{"compound": "rhombohedral Lu4Na4S7Se", "space_group": "R3m", "method": "WC", "remark": "doubtful: it includes the strain energy of another functional's geometry", "enthalpy of mixing ΔH_mix from the R-3m end members NaLuSe2 and NaLuS2 [meV/atom]": 3.760}